Computed values

TiTaCN (space group P31m), lattice parameters set to VTaCN values by HSEsol -> density of states within about 0.4 eV of the Fermi level 0.279 states/eV per atom
HfTiCSb (space group P6₃mc) by BEEF-vdW -> formation energy -0.70 eV per atom
CuPdP (space group F-43m) by MACE-MPA-0 (machine-learned potential) -> bulk modulus 115 GPa
RuCo2Al3 (space group P4/mmm) by HSE06 hybrid DFT -> density of states within about 0.2 eV of the Fermi level 0.191 states/eV per atom
Pt₃SeS₃Te₂ (space group P3m1), ε_biax = -2.4% in the (0001) plane by r2SCAN+D3(BJ) -> volume 20.6 Å³ per atom
ZnTiO₃ (space group Pnma), lattice parameters set to ZnZrO₃ values by r2SCAN meta-GGA (remark: doubtful: a control may not isolate what it is meant to, or may not be quite as described) -> mean electronic relative permittivity 6.358
Zn5Ag (space group P4/mmm) by DFT-LDA (remark: without LO-TO splitting) -> highest zone-center phonon 235 cm⁻¹
SrCdAsI (space group R-3m) by PET-OMat-S+D3(BJ) (machine-learned potential) -> lowest optical phonon at the zone centre (negative if imaginary) 27.09 cm⁻¹
Li2Nb2Se3O (space group P3m1) by HSE06 hybrid DFT -> volume 15.7 Å³ per atom
MgTi₄SnC₂ (space group P-6m2) by r2SCAN meta-GGA -> volume 15.2 Å³ per atom
MgZnO2 (space group C2/c) by DFT (PBEsol) -> formation energy -1.96 eV per atom
ZrFe₅ (space group F-43m), at p = 5 GPa by r2SCAN meta-GGA -> volume 13.2 Å³ per atom